When the aqueous cleavage of the Si-Si bond of SiH2F-SiH3 (a cluster model of silicon) by water (helped by NH3) (3 further explicit waters, etchant at 1 mol/L, associative path) is calculated with ωB97M-V/SMD//B3LYP-D4 (remark: this method missed its lab check; in ωB97M-V/SMD it lies below a neighboring minimum, so is no barrier from that side), the Gibbs free energy of TS3 (H transfer) relative to the separated reactants at 25 °C is 25.5 kJ/mol.
When the aqueous cleavage of the Si-N bond of Si(NH2)F2-NHSiH3 (a cluster model of silicon nitride) by OH⁻ with N(CH3)4⁺ (3 further explicit waters, etchant at 1 mol/L, its parts already together, associative path) is calculated with ωB97M-V/C-PCM//B3LYP-D4 (remark: this method missed its lab check; in ωB97M-V/SMD it lies below a neighboring minimum, so is no barrier from that side), the Gibbs free energy change from the isolated reactants to the third transition state (coupled Si-N cleavage and H transfer) at 25 °C is 4.9 kJ/mol.
When the hydrolytic scission of the Si–O linkage of Si(NH2)(OH)2-OSiH3, a molecular model of silicon oxynitride, facilitated by H3PO4 in aqueous medium (microsolvated by 3 extra waters, 1 mol/L etchant, associative route) is calculated with r2SCAN-D4/SMD//B3LYP-D4 (remark: this method missed its lab check; no saddle was found, so a constrained structure stands in for it), the Gibbs free energy change from the isolated reactants to the third transition state (coupled Si-O cleavage and H transfer) at 25 °C is 24.1 kJ/mol.
We ran PBE0-D3(BJ)/SMD//B3LYP-D4 on the aqueous cleavage of the Si-N bond of SiH(OH)2-NHSiH3 (a cluster model of silicon nitride) by water (helped by NH3) (3 further explicit waters, etchant at 1 mol/L, associative path) (remark: this method missed its lab check; in ωB97M-V/SMD it lies below a neighboring minimum, so is no barrier from that side) and found that its G(TS3, Si-N breaking) − ΣG(isolated reactants) at 25 °C is 23.6 kJ/mol.
When Si–N bond cleavage in Si(CH2SiH3)(OH)2-NHSiH3 (a cluster model of SiCN) by aqueous F⁻ in the presence of NH4⁺ (associative reaction path, 1 M etchant as a preformed complex, 3 added explicit waters) is calculated with ωB97M-V/SMD//B3LYP-D4 (remark: this method missed its lab check; in ωB97M-V/SMD it lies below a neighboring minimum, so is no barrier from that side), the Gibbs free energy of TS3 (H transfer) relative to the separated reactants at 25 °C is 31.0 kJ/mol and the ΔG‡ of TS4 (Si–N bond scission) measured from the separated reactants at 25 °C is 33.6 kJ/mol.
We ran ωB97M-V/SMD//B3LYP-D4 on water attack facilitated by H3PO4(aq) on the SiN_x model cluster Si(NH2)3-NHSiH3 with rupture of the Si–N bond (microsolvated by 3 extra waters, 1 mol/L etchant, associative route) (remark: this method missed its lab check; in ωB97M-V/SMD it lies below a neighboring minimum, so is no barrier from that side) and found that its Gibbs free energy of TS3 (H transfer) relative to the separated reactants at 25 °C is -41.9 kJ/mol.
When aqueous acid attack by H3O⁺ on cluster-modeled low-k organosilicate (Si(OH)3-CH3) with hydrolytic Si-C bond rupture (1 further explicit water, etchant at 1 mol/L, dissociative path) is calculated with ωB97M-V/SMD//B3LYP-D4 (remark: this method missed its lab check; no saddle was found, so a constrained structure stands in for it; with so few waters the separated reactants lie too high, so the etchant seems too reactive), the ΔG(25 °C) for separated reactants → TS3 (H transfer accompanying Si–O formation) is 151.8 kJ/mol.
When H2O2-induced Ti–N bond breaking without O–O dissociation at an oxidized titanium nitride surface in water (cluster model: Ti(OH)3-NH2) (3 additional explicit H₂O, etchant at 1 mol L⁻¹, path starting with binding of the new group at the metal center) is calculated with PBE0-D3(BJ)/SMD//B3LYP-D4 (remark: this method missed its lab check; in ωB97M-V/SMD it lies below a neighboring minimum, so is no barrier from that side; includes the metal's uptake of water; the metal may hold too few waters), the Gibbs free energy of TS3 (H transfer) relative to the separated reactants at 25 °C is -22.5 kJ/mol.
We ran PBE0-D3(BJ)/SMD//B3LYP-D4 on the aqueous cleavage of the Si-N bond of Si(OH)F2-NHSiH3 (a cluster model of silicon nitride) by HF with H3PO4 (3 further explicit waters, etchant at 1 mol/L, its parts already together, associative path) (remark: this method missed its lab check; no saddle was found, so a constrained structure stands in for it) and found that its G(TS3, Si-N breaking) − ΣG(isolated reactants) at 25 °C is -4.1 kJ/mol.
We ran LC-ωPBE-D3(BJ)/SMD//B3LYP-D4 on the aqueous cleavage of the Si-O bond of Si-OH at a corner of the cage Si4O6, whose other corners bear H (a cluster model of SiO2) by HF (3 further explicit waters, etchant at 1 mol/L, associative path) (remark: this method missed its lab check) and found that its G(TS3, Si-O breaking) − ΣG(isolated reactants) at 25 °C is 44.0 kJ/mol.
We ran ωB97M-V/SMD//B3LYP-D4 on the breaking of the Si-N bond by HF2⁻(aq) in SiN_x modeled as the cluster Si(NHSiH3)(OH)2-NHSiH3 (microsolvated by 3 extra waters, 1 mol/L etchant, associative route) (remark: this method missed its lab check) and found that its G(TS3, Si-N breaking) − ΣG(isolated reactants) at 25 °C is 5.4 kJ/mol.
When aqueous-phase scission of the indium–antimony bond in In(OH)2(H2O)-SbH2 (a molecular model for InSb) by HCl (extra explicit H2O: 3, etchant: 1 mol/L, preassociated, pathway: metal binds incoming ligand first) is calculated with ωB97M-V/SMD//B3LYP-D4 (remark: this method missed its lab check; the vibrations don't confirm a saddle; includes the metal's uptake of water; the metal may hold too few waters), the G(TS3, In-Sb breaking) − ΣG(isolated reactants) at 25 °C is 1.8 kJ/mol.
We ran ωB97M-V/C-PCM//B3LYP-D4 on the aqueous cleavage of the Si-Si bond of SiF2-Si on an edge of a ten-atom silicon cage capped with H, as on a (100) face (a cluster model of silicon), by F⁻ with NH4⁺ (associative reaction path, 1 M etchant as a preformed complex, 3 added explicit waters) (remark: this method missed its lab check; in ωB97M-V/SMD it lies below a neighboring minimum, so is no barrier from that side) and found that its Gibbs energy ΔG of transition state 3 (silicon–oxygen bond formation) at 25 °C with respect to the reactants at infinite separation is 39.9 kJ/mol.
When the aqueous cleavage of the Ge-S bond of Ge(OH)3-SGeH3 (a cluster model of sulfur-passivated germanium) by HF (3 further explicit waters, etchant at 1 mol/L, associative path) is calculated with ωB97M-V/C-PCM//B3LYP-D4 (remark: this method missed its lab check; no saddle was found, so a constrained structure stands in for it), the G(TS3, Ge-S breaking) − ΣG(isolated reactants) at 25 °C is 52.7 kJ/mol.
When the acid hydrolysis of the Si-O bond in the silicon oxynitride cluster model Si(NH2)(OH)2-OSiH3 by aqueous H3O⁺ (microsolvated by 3 extra waters, 1 mol/L etchant, associative route) is calculated with PBE0-D3(BJ)/SMD//B3LYP-D4 (remark: this method missed its lab check), the Gibbs free energy of TS3 (H transfer) relative to the separated reactants at 25 °C is 8.0 kJ/mol.
We ran ωB97M-V/SMD//B3LYP-D4 on the aqueous Ge(OH)3-OGe(OH)3 + HF2⁻ reaction (Ge–O cleavage, GeO2 cluster model) (microsolvated by 6 extra waters, 1 mol/L etchant, associative route) (remark: this method missed its lab check; in ωB97M-V/SMD it lies below a neighboring minimum, so is no barrier from that side; the vibrations don't confirm a saddle) and found that its G(TS3, Ge-O breaking) − ΣG(isolated reactants) at 25 °C is 11.4 kJ/mol.